First-principles data

- Co2 F6 Zn1 in No. 162: r2SCAN+U critical temperature for antiferromagnetic order 18 K, T_MFA 32 K, Θ_CW 26 K, magnon bandwidth W 11 meV, fastest spin-wave speed 0.55 km s⁻¹, minimum magnon velocity v_min 0.36 km s⁻¹
- Ce1 Pd2 Si1 in No. 62: HSE computed E_g 0.0 eV
- Nb4VSn2 in R-3m: r²SCAN unscreened Drude plasma energy 2.70 eV, smallest principal Drude plasma energy ħω_p 2.44 eV, lowest plasmon energy 18.69 eV, solar-weighted absorptance of an optically thick sample 44 %, visible light transmittance of a 10 nm film 18 %, spectral width of the hyperbolic regime 0.00 eV
- Pt2 Ti3 Zn2 in No. 65: r²SCAN second-order elastic constant C44 38.4 GPa, second-order elastic constant C55 93.1 GPa, second-order elastic constant C66 105 GPa
- Ba6 Br3 N2 Rh1 in No. 12: r2SCAN+rVV10 shifted to the HSE06 gap refractive index at 589 nm nearly normal to the ab plane 2.91, index of refraction along b at a wavelength of 589 nm 3.46, refractive index n at 10° from [100] (λ = 589 nm) 3.50
- Ba1 Cs2 Cu2 F7 in No. 139: r2SCAN+U total magnetic moment per atom 0.0 μ_B/atom
- CoF2 (cobalt fluoride) in No. 136: r2SCAN+U shifted to the HSE06 gap ordinary index n_o at 589 nm (E ⊥ c) 1.55, refractive index n in the crystallographic c direction at λ = 589 nm 1.57 [experiment: refractive index = 1.52 (at 589 nm, in the basal plane), refractive index = 1.547 (at 589 nm, along c)]
- Li3 O6 Rh1 Tl2 in No. 12: r2SCAN shifted to the HSE06 gap static index of refraction (electronic only) 2.49, high-frequency relative permittivity 6.19, RI at 589 nm 2.89, double refraction at long wavelengths 0.528, birefringence value (Δn) at λ = 589 nm 0.950, photon energy at which the direct absorption coefficient reaches 1 μm⁻¹ 2.16 eV
- Fe6Pd5Au in Immm: r²SCAN enthalpy of formation -0.1 eV atom⁻¹
- Cu2 Fe3 Pd6 in No. 12: r²SCAN mean Bader effective charge Q_B of Fe 0.65 e, mean Bader effective charge Q_B of Pd -0.37 e, mean Bader effective charge Q_B of Cu 0.12 e
- Ca8 Mg2 Pd1 in No. 12: r²SCAN magnitude of C_Q(Pd) 149 MHz, highest ν_NQR(Pd) 44.4 MHz
- In3 Ir2 Pd1 Y3 in No. 189: r²SCAN (remark: metallic, and in good metals electrons carry most of the heat) bulk-to-shear modulus ratio 3.06, P-wave velocity V_P 4.09 km s⁻¹, transverse elastic wave velocity v_t 1.95 km s⁻¹, mean sound speed 2.20 km s⁻¹, T_D 236 K, minimum lattice thermal conductivity κ_min 0.58 W/mK